Calculated properties

BiTiAsO5 (P-1) was studied in r2SCAN+rVV10, where its m_h* (19° from c*) equals 1.0 mₑ, its hole effective mass m_h* at 13° to the [111] axis equals 2.9 mₑ and its m_h* (19° from a*) equals 5.8 mₑ. LaGdCu2O2Se2 (P4mm) was studied in r²SCAN, where its calculated bandgap energy equals 1.78 eV. CHfTiZn (R3m) was studied in r²SCAN, where its unscreened free-electron (Drude) plasma energy equals 3.80 eV, its lowest principal unscreened plasma frequency equals 3.07 eV, its energy of the lowest-lying plasmon equals 16.43 eV, its LSPR quality factor −ε′/ε″ (λ = 633 nm) equals 0.03, its percentage of solar radiation absorbed by an opaque slab equals 47 % and its T_vis of a 10 nm film equals 36 %. CoFe4Ir (C2/m) was studied in r²SCAN, where its magnitude of the Fe spin magnetic moment with spin-orbit coupling equals 3.04 μB, its magnitude of the Co spin magnetic moment with spin-orbit coupling equals 2.02 μB, its magnitude of the Ir spin magnetic moment with spin-orbit coupling equals 0.81 μB and its spin contribution to the total magnetic moment with SOC equals 14.39 μB per formula unit.